Calculated properties

According to HSE06-D3(BJ)//r2SCAN+rVV10, the reaction AlCl3(py)* + 3 H* (on O) → Al vacancy holding 3 H + AlCl3(py)(g) (py = pyridine) at a top Al atom (originally bonded to 3 O) on clean amorphous Al2O3 surface (1.11 nm² cell) (remark: not checked against measurements; one patch of a glass that a learned potential made) has an etch product desorption energy of 2.57 eV.

According to HSE06-D3(BJ)//r2SCAN+rVV10, the reaction Ga(acac)* + 2 F* → Ga vacancy + GaF2(acac)(g) at a top Ga atom (originally bonded to 5 F) on amorphous GaF3 (1.39 nm² cell) (remark: not checked against measurements; one site of one small amorphous model) has an etch product desorption energy of 2.66 eV.

At the rev-vdW-DF2//r2SCAN+rVV10 level, the reaction Hf(hfac)3* + F* → Hf vacancy + HfF(hfac)3(g) at a top Hf atom (originally bonded to 6 F) on amorphous HfF4 (1.39 nm² cell) (remark: not checked against measurements; a state may be metastable; crowded by its periodic images; includes a rearrangement of the surface; one site of one small amorphous model) shows an etch product desorption energy of 1.52 eV.

At the r2SCAN+rVV10 level, the reaction Hf(acac)3* + F* → Hf vacancy + HfF(acac)3(g) at a top Hf atom (originally bonded to already come out onto the surface, 6.3 Å from its site, and has 6 F) on F-covered monoclinic HfO2(-111), 18.3 F atoms/nm² (in a rebuilt form of the surface, 1.31 nm² cell) (remark: not checked against measurements; crowded by its periodic images; the surface has many rebuilt forms, and lower ones may exist; the surface is metastable, as it has a lower form) shows an etch product desorption energy of 4.43 eV.

According to RPBE//r2SCAN+rVV10, the reaction Zr(OCH3)2* + 2 F* → Zr vacancy + ZrF2(OCH3)2(g) at a top Zr atom (originally bonded to 6 F) on β-phase ZrF4(-111) (1.80 nm² cell) (remark: not checked against measurements) has an etch product desorption energy of 0.50 eV.

According to ωB97M-V//r2SCAN+rVV10, the reaction Hf(tfac)4* + 4 H* (on O) → Hf vacancy holding 4 H + Hf(tfac)4(g) (tfac = trifluoroacetylacetonate) at a top Hf atom (originally bonded to 5 O) on clean amorphous HfO2 surface (1.19 nm² cell) (remark: not checked against measurements; a state may be metastable; crowded by its periodic images; one patch of a glass that a learned potential made) has an etch product desorption energy of 2.79 eV.

According to HSE06-D3(BJ)//r2SCAN+rVV10, the reaction GaCl3(CO)2* + 3 H* (on O) → Ga vacancy holding 3 H + GaCl3(CO)2(g) at a top Ga atom (originally bonded to 3 O) on clean β-Ga2O3(010) (1.37 nm² cell) (remark: not checked against measurements; a state may be metastable; the surface is metastable, as it has a lower form) has an etch product desorption energy of 2.91 eV.

At the r2SCAN+rVV10 level, the reaction AlBr3* → Al vacancy + AlBr3(g) at a top Al atom (originally bonded to 5 F) on non-crystalline AlF3 (1.39 nm² cell) (remark: not checked against measurements; a state may be metastable; one site of one small amorphous model) shows an etch product desorption energy of 2.99 eV.